Relaxed structures from a DFT study of Ge on Al's site at the threading edge (a-type) dislocation in AlN (P63mc)

They can include metastable forms and reference structures, such as a clean host or a free molecule. Learned potentials proposed many of the starting structures, and made any amorphous part.

The defect in the dipole's cell (Al339GeN340, charge +1), relaxed in r2SCAN:
680
Lattice="26.4386 0 -0.0002 1.6211 26.9622 -0.0001 0 0 9.9566" pbc="T T T"
Al 7.462 16.951 0.007
Al 10.488 16.952 0.007
Al 23.449 19.02 0.002
Al 5.857 19.648 0.007
Ge 8.975 19.677 0.005
Al 12.088 19.658 0.007
Al 20.381 21.891 0.013
Al 23.942 21.865 0.008
Al 7.345 22.334 0.003
Al 10.605 22.346 0.003
N 8.98 9.062 1.82
N 22.189 16.232 1.838
N 18.919 0.207 1.897
N 22.188 0.18 1.896
N 15.623 0.343 1.898
N 25.482 0.263 1.897
N 2.369 0.42 1.896
N 12.299 0.537 1.899
N 5.697 0.586 1.899
N 8.997 0.647 1.901
N 20.569 2.833 1.892
N 23.809 2.845 1.892
N 0.642 2.94 1.894
N 17.323 2.904 1.894
N 3.959 3.102 1.896
N 14.034 3.059 1.897
N 7.324 3.301 1.9
N 10.68 3.278 1.9
N 19.006 5.522 1.89
N 22.189 5.488 1.888
N 25.381 5.532 1.889
N 15.802 5.636 1.895
N 2.168 5.655 1.895
N 12.527 5.842 1.904
N 5.464 5.871 1.904
N 8.979 6.247 1.93
N 20.658 8.191 1.879
N 23.725 8.192 1.879
N 17.613 8.285 1.881
N 26.778 8.29 1.88
N 3.334 8.479 1.878
N 14.624 8.465 1.879
N 11.75 8.737 1.857
N 6.205 8.765 1.855
N 22.191 10.886 1.87
N 19.208 10.955 1.872
N 25.176 10.953 1.872
N 1.681 11.144 1.876
N 16.269 11.142 1.877
N 4.585 11.389 1.872
N 13.366 11.377 1.873
N 7.483 11.629 1.859
N 10.476 11.622 1.86
N 20.716 13.609 1.861
N 23.665 13.603 1.861
N 17.806 13.818 1.873
N 26.578 13.808 1.872
N 3.05 14.045 1.876
N 14.896 14.045 1.877
N 5.982 14.25 1.874
N 11.97 14.247 1.875
N 8.978 14.319 1.874
N 19.331 16.474 1.865
N 25.05 16.454 1.863
N 1.509 16.707 1.877
N 16.432 16.719 1.878
N 4.459 16.894 1.882
N 13.486 16.899 1.883
N 7.465 16.993 1.885
N 10.486 16.994 1.885
N 20.905 19.132 1.853
N 23.48 19.116 1.853
N 18.073 19.375 1.875
N 26.298 19.352 1.874
N 2.836 19.523 1.882
N 15.1 19.542 1.883
N 5.892 19.635 1.89
N 12.054 19.646 1.89
N 8.975 19.677 1.881
N 23.933 21.834 1.905
N 20.398 21.856 1.905
N 27.319 22.047 1.898
N 17.032 22.087 1.899
N 4.154 22.209 1.896
N 13.78 22.244 1.897
N 7.376 22.301 1.897
N 10.574 22.315 1.897
N 22.169 24.472 1.902
N 25.495 24.541 1.901
N 18.844 24.587 1.902
N 2.399 24.715 1.897
N 15.515 24.788 1.899
N 5.707 24.871 1.896
N 12.232 24.925 1.898
N 8.977 24.953 1.9
Al 22.188 20.661 2.372
Al 25.715 21.083 2.45
Al 18.934 2.016 2.472
Al 22.189 1.987 2.472
Al 15.654 2.15 2.473
Al 25.459 2.065 2.473
Al 2.328 2.218 2.474
Al 12.329 2.349 2.474
Al 5.668 2.396 2.474
Al 8.998 2.469 2.475
Al 20.59 4.631 2.474
Al 23.793 4.643 2.474
Al 0.579 4.735 2.475
Al 17.382 4.704 2.475
Al 3.853 4.894 2.478
Al 14.131 4.856 2.478
Al 7.223 5.1 2.495
Al 10.791 5.072 2.501
Al 19.105 7.319 2.477
Al 22.191 7.283 2.475
Al 25.282 7.328 2.477
Al 1.908 7.447 2.48
Al 16.051 7.43 2.48
Al 4.901 7.636 2.482
Al 13.062 7.614 2.483
Al 7.717 7.94 2.49
Al 10.228 7.918 2.488
Al 20.681 9.98 2.475
Al 23.701 9.98 2.475
Al 17.685 10.079 2.477
Al 26.703 10.083 2.476
Al 3.214 10.275 2.476
Al 14.74 10.264 2.477
Al 6.112 10.536 2.474
Al 11.84 10.516 2.474
Al 8.978 10.759 2.473
Al 19.209 12.736 2.473
Al 22.189 12.661 2.471
Al 25.172 12.733 2.473
Al 1.662 12.937 2.475
Al 16.286 12.938 2.475
Al 4.573 13.173 2.477
Al 13.376 13.164 2.477
Al 7.493 13.375 2.481
Al 10.46 13.37 2.481
Al 20.703 15.37 2.469
Al 23.672 15.363 2.469
Al 17.814 15.609 2.473
Al 26.568 15.596 2.473
Al 3.033 15.835 2.478
Al 14.911 15.837 2.478
Al 5.977 16.016 2.486
Al 11.972 16.014 2.486
Al 8.976 16.079 2.491
Al 22.187 17.961 2.451
Al 24.957 18.234 2.465
Al 19.42 18.26 2.465
Al 1.397 18.498 2.476
Al 16.539 18.513 2.476
Al 4.382 18.675 2.483
Al 13.56 18.682 2.483
Al 7.417 18.756 2.5
Al 10.533 18.758 2.5
Al 18.631 21.114 2.451
Al 2.566 21.296 2.47
Al 15.36 21.319 2.471
Al 5.781 21.422 2.484
Al 12.164 21.435 2.484
Al 8.977 21.494 2.495
Al 23.842 23.636 2.464
Al 20.489 23.657 2.464
Al 27.207 23.834 2.471
Al 17.136 23.88 2.471
Al 4.083 24 2.475
Al 13.847 24.041 2.475
Al 7.354 24.105 2.479
Al 10.6 24.12 2.48
Al 22.17 26.294 2.47
Al 18.872 26.4 2.471
Al 25.468 26.351 2.471
Al 2.356 26.512 2.473
Al 15.55 26.594 2.473
Al 5.681 26.674 2.473
Al 12.251 26.735 2.474
Al 8.977 26.763 2.475
N 7.687 7.847 4.342
N 10.261 7.831 4.343
N 8.977 10.732 4.331
N 20.69 15.341 4.345
N 23.684 15.334 4.344
N 22.186 17.901 4.308
N 19.415 18.225 4.345
N 24.963 18.198 4.343
N 18.932 2.034 4.384
N 22.19 2.006 4.383
N 25.462 2.088 4.382
N 2.332 2.245 4.384
N 15.649 2.172 4.386
N 5.673 2.42 4.39
N 12.321 2.373 4.39
N 8.997 2.489 4.391
N 20.591 4.643 4.377
N 17.384 4.716 4.38
N 23.793 4.657 4.377
N 0.576 4.752 4.379
N 3.849 4.914 4.384
N 14.133 4.874 4.385
N 7.234 5.128 4.393
N 10.768 5.106 4.393
N 19.109 7.316 4.369
N 22.192 7.284 4.368
N 25.278 7.327 4.368
N 1.894 7.439 4.367
N 16.064 7.42 4.368
N 4.869 7.611 4.362
N 13.092 7.588 4.363
N 20.678 9.97 4.362
N 23.704 9.972 4.362
N 17.678 10.064 4.364
N 26.71 10.069 4.363
N 14.733 10.244 4.366
N 3.22 10.257 4.365
N 6.117 10.51 4.355
N 11.835 10.49 4.356
N 22.189 12.646 4.355
N 19.194 12.717 4.358
N 25.186 12.714 4.357
N 1.679 12.918 4.364
N 16.269 12.918 4.365
N 13.36 13.146 4.365
N 4.589 13.156 4.364
N 7.502 13.361 4.357
N 10.451 13.355 4.357
N 17.799 15.586 4.36
N 26.583 15.574 4.359
N 3.049 15.82 4.368
N 14.896 15.821 4.369
N 5.992 16.012 4.371
N 11.956 16.009 4.371
N 8.976 16.078 4.373
N 1.395 18.484 4.369
N 16.54 18.498 4.37
N 4.391 18.673 4.378
N 13.551 18.677 4.378
N 7.446 18.772 4.382
N 10.504 18.774 4.382
N 22.182 20.717 4.42
N 18.637 21.12 4.394
N 25.704 21.091 4.395
N 2.562 21.306 4.389
N 15.363 21.326 4.389
N 5.787 21.428 4.39
N 12.159 21.438 4.39
N 8.977 21.468 4.388
N 20.486 23.683 4.39
N 23.843 23.661 4.39
N 17.131 23.901 4.388
N 27.21 23.858 4.387
N 4.088 24.02 4.387
N 7.359 24.113 4.388
N 10.597 24.126 4.388
N 13.841 24.056 4.388
N 22.169 26.313 4.388
N 18.866 26.423 4.388
N 25.471 26.374 4.387
N 2.361 26.54 4.386
N 15.542 26.618 4.388
N 5.687 26.697 4.387
N 8.979 26.78 4.388
N 12.246 26.753 4.388
Al 12.54 5.849 4.939
Al 5.447 5.88 4.937
Al 8.976 6.302 4.86
Al 8.979 9 4.941
Al 18.918 0.232 4.961
Al 22.189 0.206 4.961
Al 25.483 0.294 4.961
Al 15.621 0.372 4.961
Al 2.369 0.455 4.962
Al 5.697 0.616 4.961
Al 12.298 0.565 4.96
Al 8.997 0.673 4.96
Al 17.324 2.926 4.96
Al 20.57 2.853 4.96
Al 23.809 2.868 4.96
Al 0.64 2.967 4.959
Al 3.956 3.132 4.958
Al 14.034 3.085 4.958
Al 7.323 3.329 4.952
Al 10.68 3.308 4.952
Al 19.011 5.532 4.958
Al 22.19 5.499 4.959
Al 25.376 5.545 4.958
Al 15.813 5.644 4.955
Al 2.156 5.668 4.954
Al 20.659 8.188 4.962
Al 23.724 8.19 4.961
Al 17.616 8.276 4.963
Al 26.774 8.283 4.962
Al 14.632 8.446 4.964
Al 3.326 8.462 4.963
Al 6.208 8.726 4.955
Al 11.747 8.7 4.955
Al 19.202 10.939 4.964
Al 22.191 10.874 4.963
Al 25.182 10.938 4.963
Al 1.688 11.123 4.963
Al 16.261 11.12 4.964
Al 13.356 11.349 4.964
Al 4.594 11.362 4.963
Al 7.492 11.595 4.963
Al 10.465 11.588 4.963
Al 20.708 13.587 4.963
Al 23.671 13.582 4.963
Al 17.794 13.793 4.962
Al 26.589 13.784 4.963
Al 3.061 14.02 4.965
Al 14.885 14.019 4.966
Al 5.991 14.224 4.969
Al 11.961 14.22 4.969
Al 8.977 14.293 4.97
Al 22.189 16.2 4.958
Al 19.329 16.443 4.961
Al 25.052 16.423 4.961
Al 1.509 16.684 4.967
Al 16.431 16.695 4.967
Al 4.458 16.875 4.972
Al 13.488 16.879 4.973
Al 7.463 16.973 4.976
Al 10.488 16.974 4.976
Al 20.938 19.043 4.977
Al 23.449 19.02 4.98
Al 18.108 19.348 4.973
Al 26.263 19.326 4.973
Al 2.814 19.515 4.975
Al 15.122 19.532 4.974
Al 5.876 19.637 4.976
Al 12.07 19.646 4.976
Al 8.975 19.679 4.979
Al 20.381 21.891 4.991
Al 23.942 21.865 4.986
Al 17.041 22.107 4.97
Al 27.308 22.07 4.97
Al 4.141 22.231 4.971
Al 7.367 22.324 4.972
Al 10.584 22.336 4.972
Al 13.793 22.262 4.971
Al 22.168 24.498 4.964
Al 18.841 24.615 4.965
Al 25.496 24.571 4.964
Al 2.396 24.748 4.966
Al 15.517 24.815 4.965
Al 5.703 24.902 4.967
Al 8.978 24.981 4.966
Al 12.236 24.951 4.966
N 11.75 8.737 6.836
N 6.204 8.764 6.833
N 8.98 9.061 6.799
N 22.191 10.886 6.848
N 25.176 10.953 6.85
N 4.585 11.389 6.85
N 7.483 11.629 6.837
N 10.476 11.622 6.838
N 20.716 13.609 6.84
N 23.665 13.603 6.839
N 22.189 16.232 6.816
N 19.331 16.473 6.843
N 25.05 16.454 6.842
N 20.905 19.132 6.832
N 23.479 19.116 6.831
N 18.919 0.207 6.875
N 22.188 0.18 6.875
N 15.623 0.343 6.877
N 25.481 0.263 6.875
N 2.369 0.42 6.875
N 12.299 0.537 6.878
N 5.697 0.586 6.877
N 8.997 0.647 6.879
N 20.569 2.833 6.87
N 23.809 2.845 6.87
N 0.642 2.94 6.872
N 17.323 2.904 6.873
N 3.959 3.102 6.875
N 14.034 3.059 6.876
N 7.324 3.301 6.878
N 10.68 3.278 6.878
N 19.006 5.522 6.868
N 22.189 5.488 6.866
N 25.381 5.532 6.868
N 15.802 5.636 6.873
N 2.168 5.655 6.873
N 12.527 5.842 6.882
N 5.464 5.871 6.882
N 8.979 6.247 6.908
N 20.658 8.191 6.858
N 23.725 8.192 6.857
N 17.613 8.285 6.859
N 26.778 8.29 6.858
N 3.334 8.479 6.856
N 14.624 8.465 6.857
N 19.209 10.955 6.851
N 1.681 11.143 6.854
N 16.269 11.142 6.855
N 13.366 11.376 6.851
N 17.806 13.818 6.851
N 26.578 13.808 6.85
N 3.05 14.045 6.855
N 14.896 14.045 6.856
N 5.981 14.249 6.854
N 11.971 14.246 6.854
N 8.978 14.318 6.854
N 1.508 16.706 6.855
N 16.432 16.718 6.856
N 4.458 16.894 6.86
N 13.488 16.899 6.86
N 7.463 16.992 6.866
N 10.488 16.993 6.867
N 18.074 19.375 6.854
N 26.298 19.352 6.852
N 2.835 19.523 6.862
N 15.101 19.542 6.863
N 5.89 19.635 6.87
N 12.056 19.646 6.871
N 8.975 19.677 6.873
N 23.933 21.834 6.883
N 20.398 21.856 6.883
N 27.319 22.048 6.877
N 17.032 22.088 6.877
N 4.154 22.209 6.875
N 13.781 22.245 6.876
N 7.377 22.303 6.878
N 10.573 22.316 6.878
N 22.169 24.472 6.88
N 25.495 24.541 6.88
N 18.844 24.587 6.88
N 2.399 24.716 6.876
N 15.516 24.788 6.877
N 5.707 24.872 6.877
N 12.232 24.925 6.878
N 8.977 24.954 6.877
Al 22.189 12.661 7.449
Al 20.703 15.37 7.448
Al 23.672 15.363 7.448
Al 22.187 17.961 7.429
Al 24.957 18.234 7.443
Al 19.421 18.26 7.443
Al 7.437 18.769 7.431
Al 10.512 18.772 7.431
Al 22.188 20.661 7.351
Al 18.631 21.114 7.429
Al 25.715 21.083 7.428
Al 2.566 21.296 7.447
Al 15.36 21.319 7.448
Al 8.977 21.468 7.426
Al 23.842 23.636 7.442
Al 20.489 23.657 7.442
Al 27.207 23.834 7.449
Al 17.136 23.88 7.449
Al 22.17 26.294 7.448
Al 18.872 26.4 7.449
Al 25.468 26.351 7.449
Al 18.934 2.016 7.451
Al 22.189 1.987 7.451
Al 25.459 2.065 7.451
Al 2.328 2.218 7.452
Al 15.654 2.15 7.452
Al 12.329 2.349 7.453
Al 5.668 2.396 7.452
Al 8.998 2.469 7.453
Al 20.59 4.631 7.452
Al 23.793 4.643 7.452
Al 0.579 4.735 7.453
Al 17.382 4.704 7.453
Al 3.853 4.894 7.456
Al 14.131 4.856 7.456
Al 7.223 5.1 7.473
Al 10.791 5.072 7.479
Al 19.105 7.319 7.455
Al 22.191 7.283 7.454
Al 25.282 7.328 7.455
Al 1.908 7.447 7.458
Al 16.051 7.43 7.458
Al 4.901 7.636 7.461
Al 13.062 7.613 7.461
Al 7.717 7.94 7.469
Al 10.228 7.918 7.467
Al 20.681 9.98 7.453
Al 23.701 9.98 7.453
Al 17.685 10.079 7.455
Al 26.703 10.083 7.455
Al 3.214 10.275 7.455
Al 14.74 10.264 7.455
Al 6.112 10.536 7.452
Al 11.84 10.516 7.452
Al 8.978 10.759 7.451
Al 19.209 12.736 7.452
Al 25.172 12.732 7.451
Al 1.662 12.937 7.453
Al 16.286 12.938 7.453
Al 4.572 13.173 7.454
Al 13.377 13.164 7.454
Al 7.493 13.375 7.459
Al 10.46 13.369 7.458
Al 17.814 15.609 7.451
Al 26.568 15.596 7.451
Al 3.033 15.835 7.455
Al 14.912 15.837 7.455
Al 5.978 16.017 7.458
Al 11.971 16.016 7.459
Al 8.976 16.08 7.461
Al 1.397 18.498 7.454
Al 16.539 18.513 7.454
Al 4.384 18.675 7.456
Al 13.558 18.681 7.456
Al 5.783 21.421 7.452
Al 12.163 21.434 7.453
Al 4.083 24 7.452
Al 13.847 24.041 7.452
Al 7.356 24.103 7.451
Al 10.598 24.118 7.452
Al 2.356 26.512 7.451
Al 15.55 26.594 7.451
Al 5.682 26.674 7.451
Al 12.25 26.735 7.451
Al 8.977 26.763 7.452
N 19.109 7.316 9.347
N 22.192 7.284 9.347
N 25.278 7.327 9.346
N 1.894 7.44 9.345
N 16.064 7.42 9.347
N 4.869 7.611 9.34
N 13.092 7.588 9.342
N 7.687 7.848 9.32
N 10.261 7.831 9.321
N 20.678 9.97 9.341
N 23.704 9.972 9.341
N 17.678 10.064 9.343
N 26.709 10.069 9.342
N 14.733 10.244 9.344
N 3.22 10.257 9.343
N 6.117 10.51 9.333
N 11.835 10.49 9.335
N 8.977 10.733 9.309
N 22.189 12.646 9.333
N 19.194 12.716 9.336
N 25.186 12.714 9.336
N 1.679 12.918 9.342
N 16.269 12.918 9.343
N 13.36 13.146 9.344
N 4.589 13.156 9.342
N 7.501 13.362 9.335
N 10.451 13.356 9.335
N 20.69 15.341 9.323
N 23.684 15.334 9.322
N 17.799 15.586 9.339
N 26.583 15.574 9.337
N 3.049 15.82 9.346
N 14.896 15.821 9.347
N 5.992 16.016 9.347
N 11.956 16.014 9.347
N 8.976 16.079 9.349
N 22.186 17.901 9.287
N 19.414 18.224 9.324
N 24.964 18.198 9.322
N 1.397 18.483 9.347
N 16.538 18.497 9.348
N 18.932 2.034 9.362
N 22.19 2.006 9.361
N 25.462 2.088 9.361
N 2.332 2.245 9.363
N 15.649 2.172 9.364
N 5.673 2.42 9.368
N 12.32 2.373 9.369
N 8.997 2.489 9.369
N 20.591 4.643 9.356
N 17.384 4.716 9.358
N 23.793 4.657 9.355
N 0.577 4.752 9.357
N 3.849 4.915 9.363
N 14.133 4.874 9.364
N 7.234 5.129 9.371
N 10.768 5.107 9.371
N 4.398 18.671 9.354
N 13.544 18.676 9.354
N 7.456 18.78 9.361
N 10.494 18.782 9.361
N 22.182 20.717 9.398
N 18.637 21.119 9.373
N 25.704 21.091 9.373
N 2.563 21.305 9.367
N 15.362 21.325 9.367
N 5.788 21.428 9.365
N 12.159 21.438 9.365
N 8.977 21.451 9.368
N 20.486 23.683 9.368
N 23.843 23.66 9.368
N 17.131 23.901 9.367
N 27.21 23.858 9.366
N 4.089 24.02 9.365
N 7.364 24.108 9.364
N 10.592 24.121 9.364
N 13.841 24.056 9.366
N 22.169 26.313 9.367
N 18.866 26.423 9.366
N 25.471 26.374 9.365
N 2.362 26.54 9.364
N 15.541 26.618 9.366
N 5.689 26.696 9.365
N 8.979 26.779 9.366
N 12.245 26.752 9.366
Al 8.976 6.303 9.839
Al 18.918 0.232 9.939
Al 22.189 0.206 9.939
Al 25.483 0.294 9.939
Al 15.621 0.372 9.939
Al 2.369 0.455 9.94
Al 5.697 0.617 9.94
Al 12.298 0.565 9.939
Al 8.997 0.674 9.939
Al 17.324 2.926 9.938
Al 20.57 2.853 9.938
Al 23.809 2.868 9.938
Al 0.64 2.967 9.937
Al 3.956 3.132 9.936
Al 14.034 3.085 9.936
Al 7.323 3.329 9.93
Al 10.679 3.308 9.93
Al 19.011 5.532 9.937
Al 22.19 5.499 9.937
Al 25.376 5.545 9.936
Al 15.813 5.644 9.933
Al 2.156 5.668 9.932
Al 12.54 5.849 9.917
Al 5.448 5.88 9.915
Al 20.659 8.188 9.94
Al 23.724 8.19 9.94
Al 17.616 8.276 9.941
Al 26.774 8.283 9.94
Al 14.632 8.446 9.942
Al 3.326 8.462 9.941
Al 6.208 8.726 9.933
Al 11.748 8.7 9.934
Al 8.979 9.001 9.919
Al 19.202 10.939 9.942
Al 22.191 10.874 9.941
Al 25.182 10.938 9.942
Al 1.688 11.123 9.942
Al 16.261 11.12 9.942
Al 13.357 11.349 9.942
Al 4.594 11.362 9.942
Al 7.492 11.595 9.941
Al 10.466 11.588 9.941
Al 20.708 13.586 9.941
Al 23.671 13.582 9.942
Al 17.794 13.793 9.941
Al 26.589 13.784 9.941
Al 3.06 14.02 9.944
Al 14.886 14.018 9.944
Al 5.989 14.223 9.947
Al 11.962 14.219 9.947
Al 8.977 14.29 9.948
Al 22.189 16.2 9.937
Al 19.329 16.442 9.939
Al 25.052 16.423 9.939
Al 1.509 16.683 9.945
Al 16.432 16.694 9.945
Al 17.042 22.107 9.948
Al 27.308 22.07 9.948
Al 4.137 22.233 9.95
Al 13.797 22.264 9.949
Al 22.168 24.498 9.942
Al 18.841 24.615 9.943
Al 25.496 24.571 9.943
Al 2.395 24.749 9.944
Al 15.518 24.816 9.943
Al 5.702 24.904 9.944
Al 8.978 24.983 9.947
Al 12.237 24.953 9.943
Al 4.456 16.874 9.953
Al 13.489 16.877 9.953
Al 20.938 19.043 9.955
Al 18.107 19.348 9.951
Al 26.263 19.326 9.951
Al 2.814 19.515 9.952
Al 15.122 19.531 9.952
